Computed values

S segregated to the coincidence interface between W(001) and TiN(001) (substituting on the most compressed W site, one solute atom per 0.80 nm², matched at 8:9 surface cells, rotated by 45°, TiN strained by -0.2% and -0.2%) was studied in r2SCAN (remark: not checked against measurements; an idealized interface, with no sites tried inside the TiN), where its dopant or impurity segregation energy, bulk W substitutional site as zero (negative if trapped) equals -3.45 eV.

zirconium at the [1-10] tilt Σ3 (112) symmetric coincidence-site-lattice grain boundary in BCC W (one solute atom per 0.74 nm²) was studied in r2SCAN (remark: this method missed its lab check), where its minimum segregation energy over all sites, relative to a substitutional site in bulk W (negative if bound) equals -0.07 eV.